Within r²SCAN, a (100) slab of Cu3Ti-type SnCu3 (slab thickness = 8.5 Å) is found to have a density of states within about 0.2 eV of the Fermi level of 0.301 states/eV per atom.
Within GGA-PBE, Cu substituting for Pt (next to 5 In and 3 Mg) in MgPt2In3 (space group R3m) (1 in 8) is found to have a density of states within about 0.4 eV of the Fermi level of 0.380 states/eV per atom.
Within WC, tantalum (space group Im-3m) is found to have a density of states within about 0.4 eV of the Fermi level of 1.314 states/eV per atom.
A (110) slab of copper(II) selenide (approx. thickness 8 Å, O instead of the outermost Se) was studied in r²SCAN, where its work function equals 5.59 eV.
A (11-20) slab of ordered InP0.8As0.2 (space group R3m) (slab thickness = 6.4 Å) was studied in r²SCAN, where its electron affinity equals 4.47 eV.
ordered In0.75Ga0.25Se0.5S0.5 (space group Pm) was studied in PBE+D3(BJ), where its mean electron effective mass equals 0.12 m_e.
Within MACE-MPA-0 (machine-learned potential), Nb3W2Mo (space group P3m1) is found to have a volume of 16.9 Å³/atom.
An ultrathin sheet of WSSe (space group P-3m1) (thickness of 2 layers) was studied in PBE+D3(BJ), where its cleavage energy equals 0.62 J/m2.
Within rev-vdW-DF2, neutral S_Mo (next to 6 Se) in molybdenum sulfide selenide (space group P-3m1) (36-atom cell, μi = μi(pure element)) is found to have a formation energy of 4.81 eV.
Within GGA-PBEsol, neutral Te_Bi (site 1 of 3) in a sheet of Bi3SbTe6 (20-atom cell, μi = μi(pure element)) is found to have a formation energy of 1.15 eV.
Within GGA-PBE, Y3LaP4 (space group I4/mmm) is found to have a density of states within about 0.2 eV of the Fermi level of 0.099 states/eV per atom.
Within GGA-PBE, a (110) slab of indium phosphide (slab thickness = 12.6 Å) is found to have an ionization energy of 5.19 eV. Experiment gives it an ionisation energy of 5.69 eV (zincblende, (110) face, 300 K, photoemission).
Within GGA-PBE, Mn_Co in Co2Nb (space group I41/amd) (doped with 25% manganese and biaxially strained by -1% in the (001) plane) is found to have a density of states within about 0.4 eV of the Fermi level of 1.297 states/eV per atom, a spin polarisation near the Fermi level of 5.33 %, a net spin moment of the cell of 1.99 μB and a largest spin moment on one atom of 1.728 μB.
Within LDA, a (100) slab of titanium monosilicide (space group Cmmm) (slab thickness = 14.5 Å) (remark: doubtful: the k-mesh, or the interpolation on it, may be too coarse) is found to have a density of states within about 0.2 eV of the Fermi level of 0.714 states/eV per atom.
Pt substituting for Co in TaCo2 (space group Fd-3m) (1 in 16) was studied in r2SCAN+rVV10, where its density of states within about 0.4 eV of the Fermi level equals 1.056 states/eV per atom, its spin polarisation near the Fermi level equals -5.75 % and its largest spin moment on one atom equals 1.463 μB.
A (010) slab of ordered Zr0.25Hf0.75O2 (space group Cmmm) (slab thickness = 3.5 Å) was studied in GGA-PBE, where its surface energy equals 1.92 J/m2.